Calculated properties

Calculations on the aqueous reaction H2O + Ge(OH)(GeH3)2(OGeH3) → GeH3(OH) + Ge(OH)2(GeH3)2 (undissociated molecules at 1 mol/L in pure water, no explicit solvent) with LC-ωPBE-D3(BJ)/SMD//B3LYP-D4 (remark: checked against only a few measurements) yield a change in Gibbs energy on reaction at 25 °C of -2.8 kJ/mol.
Calculations on the reaction HF + Ti(OH)3(OTiF2(OH)) → TiF3(OH) + Ti(OH)4 in aqueous solution (non-ionized species at 1 mol·L⁻¹ in pure water, solvent not modeled explicitly) with DLPNO-CCSD(T)/CBS//B3LYP-D4 plus ωB97M-V/SMD solvation (remark: checked against only a few measurements; the continuum hydrates HF too weakly) yield a change in Gibbs energy on reaction at 25 °C of -8.9 kJ/mol.
Calculations on the reaction HF + Hf(OH)(OSiH3)3 → SiH3(OH) + HfF(OH)(OSiH3)2 in aqueous solution (non-ionized species at 1 mol·L⁻¹ in pure water, solvent not modeled explicitly) with PBE0-D3(BJ)/SMD//B3LYP-D4 (remark: checked against only a few measurements; the continuum hydrates HF too weakly) yield a change in Gibbs energy on reaction at 25 °C of -33.9 kJ/mol.
With ωB97M-V/C-PCM//B3LYP-D4, we obtain for the aqueous-phase reaction of Al(OH)2(NHAlF(OH)(H2O))(H2O) with HCl to give Al(OH)2(NH2)(H2O) and AlFCl(OH)(H2O) (non-ionized species at 1 mol·L⁻¹ in pure water, solvent not modeled explicitly) (remark: checked against only a few measurements) a change in Gibbs energy on reaction at 25 °C of -57.5 kJ/mol.